Simulation summary

compound	space group	system	functional	remark	result
cubic LiScRhSb	F$\bar{4}$3m, no. 216	-	r2SCAN+SOC	-	orientationally averaged effective hole mass (harmonic average) 0.331 mₑ
In2Ga4Te3S3	Cm	-	LDA	doubtful	orientationally averaged effective hole mass (harmonic average) 0.469 mₑ
ScNbO4	P-4m2	on the lattice of YNbO4	MGGAC	doubtful	orientationally averaged effective hole mass (harmonic average) 1.796 mₑ
tetragonal Mg$_{2}$CuInS$_{4}$	I$\bar{4}$2m, no. 121	-	optB88-vdW	doubtful	orientationally averaged effective hole mass (harmonic average) 0.665 mₑ
CSe2	Pbcn	-	rev-vdW-DF2	doubtful	orientationally averaged effective hole mass (harmonic average) 0.742 mₑ
tetragonal Ba$_{5}$Hf$_{4}$O$_{13}$	I4/mmm, no. 139	-	r²SCAN	doubtful	orientationally averaged effective hole mass (harmonic average) 1.499 mₑ
monoclinic C$_{2}$H$_{8}$N$_{2}$	P2$_{1}$/c, no. 14	at a pressure of 3 GPa	r2SCAN+D4	doubtful	orientationally averaged effective hole mass (harmonic average) 1.053 mₑ
rhombohedral ordered Mg$_{0.2}$Cd$_{0.8}$Te	R3m, no. 160	-	r²SCAN	-	orientationally averaged effective hole mass (harmonic average) 0.269 mₑ
triclinic Mg$_{2}$V$_{2}$O$_{7}$	-	+1.5% biaxial strain parallel to (001)	r2SCAN+D3(BJ)	doubtful	orientationally averaged effective hole mass (harmonic average) 3.278 mₑ
W2Mo2Se3Te5	P3m1	-1.5% biaxial strain in the (0001) plane	r2SCAN+rVV10	doubtful	orientationally averaged effective hole mass (harmonic average) 0.750 mₑ
triclinic C$_{5}$H$_{4}$P$_{2}$O$_{3}$Se$_{2}$	P$\bar{1}$, no. 2	at a pressure of 2 GPa	rVV10	-	orientationally averaged effective hole mass (harmonic average) 1.624 mₑ
AsOF	P21	+0.5% biaxial strain in the (010) plane	rev-vdW-DF2	-	orientationally averaged effective hole mass (harmonic average) 1.899 mₑ; strain energy -0.107 meV per atom; average in-plane stress (tensile positive) 0.147 GPa